First-principles data

Compound & Symmetry & System & Functional & Remark & Result \\
\hline
bulk InAs (F-43m) in which 1.56% of the indium sites are occupied by thallium (impurity density 2.8×10²⁰ cm⁻³) & - & periodic doping, neutral charge state, lattice vectors held at pristine r2SCAN+rVV10 values, SOC off & TASK on r2SCAN geometries & not checked against measurements & v$_{doped}$/v$_{undoped}$ (conduction band velocity, supercell folding corrected, at the filling level for one electron per dopant) 0.98; unfolded conduction band (CB) weight at the Fermi level for an electron density equal to the dopant density 96 %; Tl-derived fraction of the conduction band (CB) at the nominal Fermi level for one electron per impurity 8.4 %; pre-doping CB weight on the replaced atom at E$_F$ for 1 e⁻ per dopant 0.9 % \\
*BH$_3$ → *BH$_2$ + *H on Mo(110) predosed with oxygen to 10.7 atoms nm⁻² & - & 1.12 nm² surface supercell & rev-vdW-DF2 & not checked against measurements; the layer rearranges into a higher form than its reference, and a lower one may exist; the layer rearranges into a lower form than its reference; the layer has a lower arrangement that the search missed & energy of reaction with all species adsorbed separately -0.17 eV \\
bare Ge(100), with buckled dimers (p(2×2)) & - & C atom (bonded to 3 H and Ga; one of 3 alike) of intact adsorbed GaMe3, coverage 0.78 per nm² & PBEsol ΔSCF on r2SCAN+rVV10 geometries & its lab check passed, but had no case like this; at best metastable, as a reacted form is lower & C 1s core-level binding energy (CLBE, from the surface's pre-adsorption vacuum level, aligned to one measured peak) 287.48 eV \\
free-standing 1H-MoSe$_2$ monolayer with one top-face Se monovacancy and a single He atom on the sheet & - & at its physisorption minimum on the upper side & HSE06-D3(BJ) on r2SCAN+rVV10 geometries & - & calculated Γ-point band gap (80-atom sheet supercell) 1.59 eV \\
pristine β-Ga$_2$O$_3$(010) & - & surface Ga atom (bonded to 3 O, and to S of the adsorbate; level with the adsorbate-free surface's top heavy atom; one of 2 alike) beside reacted H2S (split into SH (on Ga) and H (on O)), surface coverage 0.73 nm⁻² & r2SCAN ΔSCF on r2SCAN+rVV10 geometries & its lab check passed, but had no case like this; the surface is metastable, as it has a lower form; other products may be lower & Ga 2p3/2 binding energy shift relative to the substrate peak -0.06 eV; Ga 2p3/2 BE shift from the substrate line (initial-state part only) 0.11 eV; final-state term of ΔE$_B$(Ga 2p3/2) relative to the substrate peak -0.17 eV \\
Ga-vacancy defect near the interface of a pseudomorphically strained Al$_{0.25}$Ga$_{0.75}$N epilayer on GaN(0001) & - & 4.2 Å into the Al0.25Ga0.75N from interface 1, the Ga face, (0001), of GaN against Al0.25Ga0.75N, at a site bonded to 4 N, Fermi level at the VBM of GaN, against α-Ga & r2SCAN & one site in one model; the defect moves or rebonds away from this site; not converged with the cell's size; not checked against measurements & formation energy for a defect charge of +4 7.71 eV; formation energy for a defect charge of +3 7.28 eV \\
elementary step SiClF* → SiF* + Cl* at the Co/Si-terminated (110) surface of CoSi$_2$ & - & - & r2SCAN+rVV10//rev-vdW-DF2 & the same calculation in rev-vdW-DF2 missed its lab check & intrinsic activation energy of the surface step, from the adsorbed reactant 0.33 eV \\
gas-phase silylation SiH(N(CH3)2)3 + Si2H6 → CH3N(CH3)SiH(SiH3)N(CH3)CH3 + SiH3N(CH3)2 & - & - & ωB97X-D3(BJ) & - & entropy of reaction at 298 K and 1 bar 36.6 J/(mol K); ΔZPE_rxn 0.8 kJ mol⁻¹ \\
CoSi & P213 & I migration by the interstitial mechanism, at rest I takes a site of Si and pushes that atom out, at the highest saddle for diffusion in three dimensions, I next to 4 Co and 2 Si, host Co/Si displaced off the lattice sites & r2SCAN & - & nearest I–Co separation 2.16 Å; nearest I–Si separation 2.30 Å; off-center displacement of I from the vacancy at the nearest ideal Si site 1.16 Å; shortest I–V_Co distance 1.3 Å \\
single Au adatom on the hydroxylated (0001) surface of α-Al$_2$O$_3$, 15.3 bridging OH groups per square nanometre & - & - & HSE06//r2SCAN+rVV10 & the same calculation in r2SCAN+rVV10 missed its lab check on barriers & lowest hopping diffusion barrier 0.330 eV; E$_a$ for hopping along the second-fastest diffusion direction 0.394 eV \\
a-Al$_3$O$_3$N & - & reaction Al-O + NH3 → Al-NH2 + H-O of one molecule with one Al-O bond, for one 1.98 Å bond between the attacked Al (bound to 4 O, 1 N) and the leaving O (bound to 3 Al, at 89° and 138° to the bond), selected for a low-energy transition state & r2SCAN+rVV10 & a learned potential made the glass; other bonds change too & zero-point correction ΔE$_{ZPE}$ for the intact molecule adjacent to the bond before reaction (vs. isolated molecule and pristine glass) 0.15 eV \\
Cu & Fm-3m & cleavage through a sheet of Bi on Cu sites in the (111) plane, 6.03 Bi per nm² or 1 per 3 primitive cells of the plane, neutral cell, cut between atomic planes 2.06 Å apart & r2SCAN & not checked against measurements; the guests by themselves already part the crystal & relaxed work of separation W$_{sep}$ (both surfaces combined) 1.005 J/m² \\
cation-anion co-doped m-ZrO$_2$ (P21/c), Al on 6.25% of cation sites, Cl on 3.12% of anion sites & - & zero stress, one Zr$_{30}$Al$_2$O$_{62}$Cl$_2$ special quasirandom structure (SQS) & r2SCAN+rVV10 & not checked against measurements & mean electronic dielectric constant 4.79 \\
gas-phase dissociative electron attachment e⁻ + MnCp(CO)(SMe2) → Mn(CO)(SMe2)⁻ (rearranged) + Cp & - & - & r2SCAN-D4//ωB97X-D3(BJ) & not checked against measurements & thermodynamic threshold (T = 0 K) 0.84 eV \\
tungsten carbide WC & P$\bar{6}$m2 & cadmium impurity atoms dissolved, chemical-potential range limited by precipitation of the pure elements or by vacancies forming spontaneously, without other compounds as competing phases & PBEsol on r2SCAN geometries & not checked against measurements & equilibrium interstitial diffusion activation energy Q in the W-rich limit, measured from its lowest-energy site 9.60 eV; equilibrium interstitial diffusion activation energy Q in the C-rich limit, measured from its lowest-energy site 10.10 eV \\
bare Ir(111) & - & ordered monolayer of the phosphonic acid C18H39O3P (R-PO(OH)2 → RPO3H* + ½ H2, R = octadecyl), 5.24 molecules per nm², 1 per cell & rev-vdW-DF2 & - & tail gauche bond count 0 per cell; average number of bonds anchoring the adsorbate to the surface 2 per molecule; average adsorbate–substrate bond length d(O–Ir) 2.16 Å \\